* monoclinic BrPdS (C2/m, no. 12), biaxial ε_∥ = +3%, (001) plane: rev-vdW-DF2 volume 24 Å³/atom
* rhombohedral KMnBr6 (potassium manganese bromide) (R-3, no. 148), lattice parameters set to KReBr6 values: PBEsol+DMFT largest lasting moment of a d shell in the paramagnet 3.331 μB, largest instantaneous moment of a d shell 3.548 μB
* In3S (Imm2): HSEsol (remark: doubtful: it relaxed to a cell whose proportions differ from the given one's by over 8%) computed band gap 0.0 eV
* trigonal Nb-Co compound Nb2Co (P-3m1, no. 164), biaxial ε_∥ = -1%, (0001) plane: PBEsol+DMFT largest lasting moment of a d shell in the paramagnet 0.654 μB, largest instantaneous moment of a d shell 1.747 μB, mass enhancement of the quasiparticles 1.803
* Sn2SSe3 (Pmn21): DFT-HSE06 computed smallest direct gap 1.357 eV
* Ru2Co3Si10 (R-3m), at 10 GPa: DFT-PBEsol volume 13 Å³/atom
* tetragonal Ta-Nb-W compound TaNbW6 (P4/mmm, no. 123): DFT-r2SCAN energy of formation -0.1 eV/atom
* rhombohedral La2PbZrO6 (lanthanum lead zirconium oxide) (R3, no. 146): DFT-PBEsol onset of strong absorption (10 per μm) 3.243 eV, reflectance at 589 nm 18.31 %, refractive index at 589 nm 2.496, extinction coefficient at 589 nm 0.000, refractive index at 193 nm 2.110, extinction coefficient at 193 nm 1.519
* trigonal Pt-Co-Pd compound PtCo4Pd (P3m1, no. 156): EAM (force field) shear modulus (Hill average) 60.04 GPa, Young's modulus (Hill average) 164.0 GPa, elastic constant C11 285.1 GPa, elastic constant C12 180.6 GPa, elastic constant C13 146.1 GPa, elastic constant C33 314.7 GPa
* tetragonal Al-Pt-Ni compound Al5PtNi2 (I4/mmm, no. 139): EAM (force field) elastic constant C44 56.66 GPa, Poisson's ratio (Hill average) 0.332, longitudinal speed of sound in a polycrystal 5.140 km/s, transverse speed of sound in a polycrystal 2.576 km/s, elastic Debye temperature 351.7 K
* rhombohedral LiVSe2 (lithium vanadium selenide) (R3m, no. 160), biaxial ε_∥ = +0.75%, (0001) plane: M11-L (remark: doubtful: the gap is so narrow that the bands may be inverted) mean electron mass 0.94 m_e
* orthorhombic Ir-Cu-Al compound Ir4CuAl3 (Pmmm, no. 47): DFT-PBEsol (remark: without LO-TO splitting) top optical phonon 369 cm-1